Formula, Symmetry, System, Method, Result
In4Pd2Sc, No. 123, -, r2SCAN, shear modulus G 40 GPa; modulus of elasticity 106 GPa
AsGaMg2N4, No. 31, "temperature: 300, mass of: Mg, mass: 72.0", "Boltzmann equation in r2SCAN, with Mg's mass set to 72", "share of κ_lat due to interband phonon tunnelling at 300 K (r2SCAN, Boltzmann equation, mass substitution on one element) 0.45 %; Γ_4ph/Γ_total of heat-carrying phonons at 300 K (r2SCAN, BTE, mass of one element changed) 2.7 %; Λ_50 at 300 K (phonon BTE, r2SCAN, mass of one element changed) 281.5 nm; r2SCAN phonon thermal conductivity in the a direction at 300 K from Boltzmann transport theory with one element's mass artificially altered 55.73 W/m-K; κ_L along b at 300 K (r2SCAN, phonon BTE, modified mass for one element) 42.81 W/m-K; c-axis lattice thermal conductivity at 300 K from the Boltzmann transport equation in r2SCAN with the atomic mass of one element altered 57.84 W/m-K"
Co5Ga, No. 12, -, "phonons alone in PBEsol, with the spins held in order, at 300 K", electron MFP for e-ph scattering ℓ_e-ph(300 K) 24.5 nm; intrinsic (phonon-limited) resistivity ρ at 300 K 6.55 uOhm cm
Ba3O12SrW2Zn2, No. 160, -, evGW0, calculated energy gap 5.0 eV
BeMgP4Sn2, No. 82, -, "B3LYP, of the electrons alone, at long wavelengths", optical anisotropy Δn 0.019; refr. index 2.972
BaMg11Au, C2/m, -, r2SCAN, shear modulus G 21 GPa; modulus of elasticity 53 GPa
NaBaSi, Cmcm, -, r2SCAN+rVV10, theoretical density 3.11 g/cm³; energy above the lowest-energy combination of other phases 32 meV per atom; cohesion energy 3.06 eV/atom; Fermi-level density of states 0.36 per eV per atom
Ba2LaMn2O7, No. 139, -, "PBEsol+DMFT at 600 K, paramagnetic, with an assumed rate for phonons", DMFT resistivity at 600 K 974 uOhm cm; thermopower at 600 K from DMFT -3.6 μV/K